Within DFT (LDA), an antiparallel bilayer of GaSe-type AlS in AbbA AccA stacking (stacking sequence read from the bottom up, capital letters denote anions) (remark: not checked against measurements) is found to have an energy relative to AbbA BaaB stacking of 45.48 meV per unit cell and an interlayer spacing between the facing atomic planes of 3.704 Å.